Calculated properties

CH3OH* decomposition to CH2OH* and H* on the (321) face of molybdenum carrying 1.8 acetylacetonate groups per square nanometer (1.67 nm² cell, acac: acetylacetonate) was studied in r2SCAN+rVV10//rev-vdW-DF2 (remark: the same calculation in rev-vdW-DF2 missed its lab check on clean surfaces' barriers; the layer has a lower arrangement that the search missed; the clean surface's cell may differ in width), where its energy of the transition state less that on the clean surface, both relative to the gas equals 0.01 eV.